Simulation summary

WBr5* + H* -> WBr4* + HBr* step on the Si-terminated tetragonal WSi2(112) slab by RPBE//rev-vdW-DF2 (remark: this method puts whole depositions too far uphill; the surface itself rearranges) -> energy change of the surface reaction, each species adsorbed on its own 1.25 eV
HfZrO4 in Pc, Rh on Hf's site, polar orthorhombic phase, Hf and Zr in alternate (001) planes, charge -3, atom: O with 1 Rh at 2.07 Å, 1 Hf at 2.08 Å and 2 Zr at 2.10 to 2.26 Å, 2.1 Å from the defect by PBEsol ΔSCF on r2SCAN geometries (remark: such values missed their lab check) -> O 1s XPS chemical shift vs. the equivalent site in the defect-free crystal -0.45 eV, O 1s XPS chemical shift vs. the mean of all oxygen sites in the defect-free crystal -0.22 eV
α-cristobalite SiO2(101) with 4.9 Q³ silanols/nm², surface O atom (bonded to H and Si, and to Ta of the adsorbate; donating an H bond to O; 0.1 Å below the adsorbate-free surface's top heavy atom) beside intact adsorbed Ta(OEt)5, adsorbate coverage of 0.61 per nm² by HSE06 ΔSCF on r2SCAN+rVV10 geometries (remark: its lab check passed, but had no case like this) -> O 1s BE (vs. E_vac of the adsorbate-free surface, one-point calibration to experiment) 538.56 eV, O 1s binding energy shift relative to the substrate peak 0.61 eV
alpha-Al2O3 in R-3c, P incorporated on the Al sublattice, lowest-energy configuration for each charge state by DD-r2SCAN (remark: the supercell may bias an open shell's anisotropy; not checked against measurements) -> lowest eigenvalue of the elastic dipole tensor in charge state -1, with the Fermi level at the VBM (positive for lattice expansion) 9.9 eV, second-largest principal value of the elastic dipole tensor Pij at q = -1 with the Fermi level at the valence band edge (positive sign for expansion) 22.4 eV, largest elastic dipole eigenvalue at charge -1, Fermi energy at the valence-band maximum (positive if the lattice expands) 22.4 eV
gaseous SiCl3(NiPr2)⁻, doublet, anion of: trichloro(diisopropylamino)silane by ωB97X-D3(BJ) -> vibrational zero-point energy 5.465 eV
adsorbed ZrCl4 on a bare monoclinic HfO2 (001) surface, adsorbed as the whole molecule, 0.95 per square nanometre by r2SCAN+rVV10 (remark: not checked against measurements; partly dissociated, with a bond stretched by over 18%; the surface is metastable, as it has a lower form; a bond of the surface opens) -> energy of adsorption, negative when adsorption is favorable -4.40 eV
W (110), bare, reaction Mo(NMe2)4 → Mo(NMe2)3* + NMe2* (Mo(NMe2)4 = tetrakis(dimethylamido)molybdenum) at a full inhibitor layer of (dimethylamino)trimethylsilane (bound by SiMe3(NMe2) → SiC5H14N* + ½ H2; 2.0 per nm²), 1.48 nm² surface unit cell, gas-phase pressure of 10 Pa by transition-state theory on rev-vdW-DF2//r2SCAN+rVV10 (remark: not checked against measurements; the inhibitors move aside, over an unknown barrier; with estimated vibrations) -> log10 of the forward rate constant from the adsorbed state (s⁻¹) at 250 °C -14.7
β-N4Si3, Ir incorporated on the Si sublattice, lowest-energy configuration for each charge state by r²SCAN (remark: the supercell may bias an open shell's anisotropy; not checked against measurements) -> lowest principal elastic dipole moment at charge 0 (positive sign: defect expands the lattice) 1.0 eV, middle principal value of the elastic dipole tensor Pij at q = 0 (positive = expands the crystal) 10.9 eV, elastic dipole tensor, max. principal value (q = 0, > 0 for expansion) 19.8 eV
gaseous PhCF3, name: trifluoromethylbenzene by r2SCAN-D4//ωB97X-D3(BJ) (remark: this method's mean absolute error is over its lab check's limit) -> vertical ionization energy 9.67 eV
a 5-atom Ag cluster on Ag(111), lowest form found, unreacted with the surface by PBEsol (remark: the same calculation in r2SCAN+rVV10 missed its lab check) -> island binding energy per atom with respect to well-separated adatoms (> 0 if bound) 0.28 eV, energy cost of splitting off one atom as an isolated adatom 0.47 eV, formation energy per atom with respect to bulk metal 0.47 eV, binding energy per atom relative to free atoms (positive = bound) 2.62 eV, fragmentation energy into adsorbed clusters of 3 and 2 atoms 0.78 eV
Ga + I system (two neutral atoms in free space), zero of energy at infinitely separated atoms, lowest electronic state obtained by scalar-relativistic ωB97M-V (remark: not checked against measurements) -> pair potential V(r) at r = 0.7 Å 786.5 eV, pair potential V(r) at r = 0.8 Å 478.6 eV, pair potential V(r) at r = 0.9 Å 291.9 eV, pair potential V(r) at r = 1 Å 181.1 eV, pair potential V(r) at r = 1.1 Å 115.3 eV, pair potential V(r) at r = 1.2 Å 75.00 eV
one Ne atom on free-standing monolayer 1H-WS2 with two S vacancies, one in each face and as close as they can be by HSE06-D3(BJ) on r2SCAN+rVV10 geometries (remark: r2SCAN+rVV10 missed its lab check on the few such cases measured) -> physical adsorption energy (negative = energetically favorable) -0.053 eV
silicon (100) surface in the 2×1 reconstruction with one hydrogen atom bonded to each dimer atom, surface Si atom (bonded to 3 Si, and to O of the adsorbate; level with the adsorbate-free surface's top heavy atom) beside reacted HCOOH (turned into CH3O2 (with H from the slab, on Si)), adsorbate coverage of 0.85 per nm² by r2SCAN on r2SCAN+rVV10 geometries (remark: other products may be lower) -> net Bader charge of the silicon atom in the ground state 0.87 e, net Bader charge of the core-ionized silicon atom, core-hole charge included -0.27 e
RP-structured Ca3Hf2O7, (001) film at +2% biaxial strain, space group Cmc21 by r2SCAN+rVV10 (remark: not checked against measurements) -> average bond length at the Ca sites 2.414 Å, minimum Ca bond distance d_min 2.240 Å, effective coordination number (ECN) of calcium 5.8, maximum displacement d_max of Ca from its ideal site 0.39 Å, average bond length at the Hf sites 2.095 Å, minimum Hf bond distance d_min 2.046 Å
NTa in Fm-3m, random distribution of Si on the Ta sublattice, concentration 12% on the tantalum sublattice, 5.8 per 100 sites overall by PBEsol (remark: the perfect host distorts too; many defects may have changed form on relaxing) -> d_min(Si–Si) 2.60 Å, d_min(Si–Ta) 2.75 Å, d_min(Si–N) 1.68 Å, d_min(Ta–Ta) 2.73 Å, d_min(Ta–N) 2.06 Å, d_min(N–N) 2.48 Å
Y + Te system (two neutral atoms in free space), head-on approach along the lowest potential curve found, at the stated c.m. energy by scalar-relativistic LDA (remark: not checked against measurements) -> classical turning point at 1 eV 1.988 Å, classical turning point at 3 eV 1.925 Å, classical turning point at 10 eV 1.775 Å, classical turning point at 30 eV 1.545 Å, classical turning point at 100 eV 1.233 Å, classical turning point at 300 eV 0.953 Å